Calculations on Sr3Pd2Zn3 (Cmcm) with DFT (r2SCAN) yield an ε_2^inter(3 eV) of 6.2 and an ε_2^inter(5 eV) of 3.3.

Calculations on V4CrRu3 (Pmmm) with DFT (r2SCAN) yield an ε_2^inter(3 eV) of 33 and an ε_2^inter(5 eV) of 12.

With DFT (r2SCAN), we obtain for LuNiGe (Pnma) an ε_2^inter(3 eV) of 12 and an ε_2^inter(5 eV) of 9.1.

Calculations on IrTeSe4 (C2/m) with r2SCAN+rVV10 yield an ε_2^inter(3 eV) of 16 and an ε_2^inter(5 eV) of 7.1.

With DFT (r2SCAN), we obtain for ScRhIrSn (I-4m2) an ε_2^inter(0.5 eV) of 9.4, an ε_2^inter(0.75 eV) of 10, an ε_2^inter(1 eV) of 16, an ε_2^inter(1.25 eV) of 15, an ε_2^inter(1.5 eV) of 15 and an ε_2^inter(2 eV) of 18.

With DFT (r2SCAN), we obtain for Zr3Se4 (Cmmm) an ε_2^inter(3 eV) of 4.7 and an ε_2^inter(5 eV) of 9.1.

Calculations on Ca2RuGaN (P4/mmm) with DFT (r2SCAN) yield an ε_2^inter(0.5 eV) of 38, an ε_2^inter(0.75 eV) of 64, an ε_2^inter(1 eV) of 36, an ε_2^inter(1.25 eV) of 32, an ε_2^inter(1.5 eV) of 25 and an ε_2^inter(2 eV) of 15.

With DFT (r2SCAN), we obtain for BaCrCoP2 (I-4m2) an ε_2^inter(0.5 eV) of 8.6, an ε_2^inter(0.75 eV) of 16, an ε_2^inter(1 eV) of 14, an ε_2^inter(1.25 eV) of 15, an ε_2^inter(1.5 eV) of 13 and an ε_2^inter(2 eV) of 13.

With r2SCAN+rVV10, we obtain for PdSe2 (R-3m) an ε_2^inter(3 eV) of 12 and an ε_2^inter(5 eV) of 2.9.

Calculations on MgPt6Al (P4/mmm) with DFT (r2SCAN) yield an ε_2^inter(3 eV) of 14 and an ε_2^inter(5 eV) of 6.4.

With DFT (r2SCAN), we obtain for Hf3MnIr2 (Cmmm) an ε_2^inter(0.5 eV) of 25, an ε_2^inter(0.75 eV) of 20, an ε_2^inter(1 eV) of 18, an ε_2^inter(1.25 eV) of 20, an ε_2^inter(1.5 eV) of 19 and an ε_2^inter(2 eV) of 22.

With DFT (r2SCAN), we obtain for Zr3Pd (Cmcm) an ε_2^inter(3 eV) of 13 and an ε_2^inter(5 eV) of 9.2.

With DFT (r2SCAN), we obtain for La2RuIrP2O2 (P-4m2) an ε_2^inter(3 eV) of 8.6 and an ε_2^inter(5 eV) of 5.5.

With DFT (r2SCAN), we obtain for Au7InAl2 (I4/mmm) an ε_2^inter(0.5 eV) of 175, an ε_2^inter(0.75 eV) of 99, an ε_2^inter(1 eV) of 48, an ε_2^inter(1.25 eV) of 26, an ε_2^inter(1.5 eV) of 16 and an ε_2^inter(2 eV) of 11.

With DFT (r2SCAN), we obtain for Ca2Mg3Cu2Ga (Cm) an ε_2^inter(3 eV) of 7.2 and an ε_2^inter(5 eV) of 3.1.

With DFT (r2SCAN), we obtain for TiTa2NbB4 (Pmm2) an ε_2^inter(3 eV) of 14 and an ε_2^inter(5 eV) of 12.

With DFT (r2SCAN), we obtain for Ti3ZnAl2 (P4/mmm) an ε_2^inter(3 eV) of 13 and an ε_2^inter(5 eV) of 8.4.

Calculations on Mg8RhAg2 (Immm) with DFT (r2SCAN) yield an ε_2^inter(3 eV) of 9.7 and an ε_2^inter(5 eV) of 2.5.

Calculations on Mg5Zn4Ga (P4/mmm) with DFT (r2SCAN) yield an ε_2^inter(3 eV) of 8.8 and an ε_2^inter(5 eV) of 1.5.

With DFT (r2SCAN), we obtain for Fe2CoGa (F-43m) an ε_2^inter(3 eV) of 13 and an ε_2^inter(5 eV) of 6.0.

With DFT (r2SCAN), we obtain for MnFe3 (Imm2) an ε_2^inter(3 eV) of 14 and an ε_2^inter(5 eV) of 6.3.

With DFT (r2SCAN), we obtain for ScPd5Zn2 (I4/mmm) an ε_2^inter(3 eV) of 14 and an ε_2^inter(5 eV) of 6.2.

With DFT (r2SCAN), we obtain for Sc3CS2 (Immm) an ε_2^inter(0.5 eV) of 8.5, an ε_2^inter(0.75 eV) of 1.1, an ε_2^inter(1 eV) of 0.23, an ε_2^inter(1.25 eV) of 0.15, an ε_2^inter(1.5 eV) of 0.26 and an ε_2^inter(2 eV) of 3.8.

With DFT (r2SCAN), we obtain for Ca2Pt4CuSn3 (P-4m2) an ε_2^inter(0.5 eV) of 78, an ε_2^inter(0.75 eV) of 38, an ε_2^inter(1 eV) of 25, an ε_2^inter(1.25 eV) of 28, an ε_2^inter(1.5 eV) of 22 and an ε_2^inter(2 eV) of 12.

With DFT (r2SCAN), we obtain for LaRuGa6 (P4/mmm) an ε_2^inter(3 eV) of 16 and an ε_2^inter(5 eV) of 9.0.

With DFT (r2SCAN), we obtain for La2Ni3CuAs4 (P-4m2) an ε_2^inter(0.5 eV) of 63, an ε_2^inter(0.75 eV) of 41, an ε_2^inter(1 eV) of 26, an ε_2^inter(1.25 eV) of 14, an ε_2^inter(1.5 eV) of 13 and an ε_2^inter(2 eV) of 15.

Calculations on LaY2MgO (P4/mmm) with DFT (r2SCAN) yield an ε_2^inter(0.5 eV) of 40, an ε_2^inter(0.75 eV) of 26, an ε_2^inter(1 eV) of 21, an ε_2^inter(1.25 eV) of 18, an ε_2^inter(1.5 eV) of 20 and an ε_2^inter(2 eV) of 22.

Calculations on HfCr4Al (F-43m) with DFT (r2SCAN) yield an ε_2^inter(3 eV) of 17 and an ε_2^inter(5 eV) of 10.

With DFT (r2SCAN), we obtain for ScMgAu4Al2 (R-3m) an ε_2^inter(3 eV) of 9.8 and an ε_2^inter(5 eV) of 5.3.

With DFT (r2SCAN), we obtain for ZrPt2In7 (I4/mmm) an ε_2^inter(0.5 eV) of 46, an ε_2^inter(0.75 eV) of 28, an ε_2^inter(1 eV) of 20, an ε_2^inter(1.25 eV) of 24, an ε_2^inter(1.5 eV) of 25 and an ε_2^inter(2 eV) of 27.

With DFT (r2SCAN), we obtain for NbPtAuZn (P4mm) an ε_2^inter(0.5 eV) of 68, an ε_2^inter(0.75 eV) of 47, an ε_2^inter(1 eV) of 35, an ε_2^inter(1.25 eV) of 31, an ε_2^inter(1.5 eV) of 26 and an ε_2^inter(2 eV) of 17.

With DFT (r2SCAN), we obtain for RuRh2Ga3 (P-3m1) an ε_2^inter(3 eV) of 12 and an ε_2^inter(5 eV) of 4.9.